First-principles data

DFT (r2SCAN) run on CaLaPdPt (Amm2) finished: lanthanum electric field gradient (EFG) asymmetry parameter = 0.86
DFT (r2SCAN) run on WRh2Pt4 (C2/m) finished: tungsten electric field gradient (EFG) asymmetry parameter = 0.38
DFT (r2SCAN) run on Sc2Ir5ZnB2 (P4/mbm) finished: boron electric field gradient (EFG) asymmetry parameter = 0.23
DFT (r2SCAN) run on LiHgPd2F8 (C2/m) finished: lithium electric field gradient (EFG) asymmetry parameter = 0.47, electric field gradient Vzz at Hg = 16.0 ×10²¹ V/m², mercury electric field gradient (EFG) asymmetry parameter = 0.41
DFT (r2SCAN) run on AgAu3Al (P21/c) finished: silver electric field gradient (EFG) asymmetry parameter = 0.46
r²SCAN+rVV10 run on Sr2FeIr (R3m) finished: iron electric field gradient (EFG) asymmetry parameter = 0.46, electric field gradient Vzz at Ir = -7.26 ×10²¹ V/m², iridium electric field gradient (EFG) asymmetry parameter = 0.72, magnitude of e²qQ/h at the Ir site = 143 MHz, highest ν_NQR(Ir) = 77.5 MHz
DFT (r2SCAN) run on SrLaIr (P21/m) finished: lanthanum electric field gradient (EFG) asymmetry parameter = 0.01
DFT (r2SCAN) run on CoIr2 (Immm) finished: cobalt electric field gradient (EFG) asymmetry parameter = 0.28, electric field gradient Vzz at Ir = -4.07 ×10²¹ V/m², iridium electric field gradient (EFG) asymmetry parameter = 0.80
DFT (r2SCAN) run on PdPtCu2 (P4/mmm) finished: copper electric field gradient (EFG) asymmetry parameter = 0.10
DFT (r2SCAN) run on Sr2CaAl (P4mm) finished: calcium electric field gradient (EFG) asymmetry parameter = 0.00, aluminum electric field gradient (EFG) asymmetry parameter = 0.00
r²SCAN+rVV10 run on C12H11Cl2HgNO3 (P-1) finished: nitrogen electric field gradient (EFG) asymmetry parameter = 0.11, electric field gradient Vzz at Hg = -38.9 ×10²¹ V/m², mercury electric field gradient (EFG) asymmetry parameter = 0.73
DFT (r2SCAN) run on NbAu (Cmme) finished: niobium electric field gradient (EFG) asymmetry parameter = 0.13, electric field gradient Vzz at Au = 4.59 ×10²¹ V/m², gold electric field gradient (EFG) asymmetry parameter = 0.24